formula, symmetry, system, functional, remark, result
bare non-crystalline HfO2, -, "C atom (in C5H7O2; bonded to O and 2 C; one of 2 alike) of reacted acetylacetone (enol) (split into C5H7O2 (on Hf) and H (on O)), coverage 0.84 per nm²", r2SCAN+rVV10, "one small patch, and a learned potential made the glass; other products may be lower", bond length C-O 1.29 Å; shortest bond length C-C 1.40 Å; longest bond length C-C 1.50 Å; height above the adsorbate-free surface's top heavy atom 1.1 Å
β-gallium(III) oxide, #12, "C_{O}-Ga_{i} associate, charge +3, at a 3-fold site of O, C1 symmetry", HSE06 at r2SCAN's lattice, -, bond length C-O (at the defect) 1.526 Å
clean Ni(111), -, "C atom (in CO; bonded to O, and to 3 Ni of the surface) of the adsorbed product of the step CoCp(CO)2 → Co(C5H5)(CO)* + CO*, coverage 1.20 per nm²", r2SCAN+rVV10, the product may have lower forms, bond length C-O 1.18 Å; shortest bond length C-Ni (to the surface) 1.92 Å; longest bond length C-Ni (to the surface) 1.94 Å; height above the adsorbate-free surface's top heavy atom 1.4 Å